Calculated properties

1. AgPdC2O6 [P-1]: r2SCAN elastic constant C11 196 GPa, elastic constant C12 76.5 GPa, elastic constant C13 70.2 GPa, elastic constant C22 142 GPa, elastic constant C23 65.2 GPa, elastic constant C33 78.5 GPa
2. AlGaAg6Sr2 [C2/m]: r2SCAN Ga quadrupolar coupling magnitude 23.8 MHz, highest nuclear quadrupole resonance frequency of gallium 12.0 MHz, zz component of the Al electric-field-gradient tensor in its principal axis system 2.02 ×10²¹ V/m², Al-site field-gradient asymmetry parameter 0.49, Al quadrupolar coupling magnitude 7.16 MHz, highest nuclear quadrupole resonance frequency of aluminum 2.06 MHz
3. YFe2CP [Cmcm]: r2SCAN theoretical band-gap energy 0.0 eV
4. C12H17NO4 [P-1]: r²SCAN with spin–orbit coupling VB spin splitting 0.00 meV, valence-band linear Rashba/Dresselhaus spin-splitting coefficient 0.00 eV Å, spin splitting ΔCB 0.00 meV, spin-splitting coefficient αCB 0.00 eV Å
5. PdCuAsS2 [Cmc21]: r2SCAN V/N 18 Å3/atom
6. La3SbSe6 [Cmc21]: r²SCAN+rVV10 average net Bader charge per La atom 1.86 e, average net Bader charge per Sb atom 0.99 e, average net Bader charge per Se atom -1.09 e
7. Chevrel-phase Mo6TmS8: r2SCAN electronic density of states at the Fermi level N(EF) 0.37 per eV per atom
8. Co4LaCaB4 [P4/mmm]: r2SCAN R(450 nm) 37 %, R(550 nm) 42 %, R(633 nm) 47 %, R(650 nm) 48 %
9. Ga8Co2Pr [Pbam]: r2SCAN Pr 5d partial density of states at the Fermi level per eV per Pr atom 0.40, Co 3d partial density of states at the Fermi level per eV per Co atom 0.67, Ga 4s partial density of states at the Fermi level per eV per Ga atom 0.050, Ga 4p partial density of states at the Fermi level per eV per Ga atom 0.14
10. Au2SbSe [R-3m]: r2SCAN zz component of the Sb electric-field-gradient tensor in its principal axis system -6.71 ×10²¹ V/m², Sb-site field-gradient asymmetry parameter 0.00, Sb quadrupolar coupling magnitude 88.1 MHz, highest nuclear quadrupole resonance frequency of antimony 26.4 MHz, zz component of the Se electric-field-gradient tensor in its principal axis system 8.25 ×10²¹ V/m², Se-site field-gradient asymmetry parameter 0.00
11. BeCaAsF [P4/nmm]: r2SCAN Be quadrupolar coupling magnitude 0.024 MHz, highest nuclear quadrupole resonance frequency of beryllium 0.012 MHz, zz component of the As electric-field-gradient tensor in its principal axis system -2.16 ×10²¹ V/m², As-site field-gradient asymmetry parameter 0.00, As quadrupolar coupling magnitude 16.2 MHz, highest nuclear quadrupole resonance frequency of arsenic 8.11 MHz
12. CdCN3H6I3 [Cc]: r²SCAN+rVV10 Cd 4d PDOS per atom integrated over occupied states 10, DOS-weighted average of E − E_VBM over occupied Cd 4d states -7.57 eV, C 2p PDOS per atom integrated over occupied states 1.8, DOS-weighted average of E − E_VBM over occupied C 2p states -7.10 eV, N 2p PDOS per atom integrated over occupied states 4.2, DOS-weighted average of E − E_VBM over occupied N 2p states -6.00 eV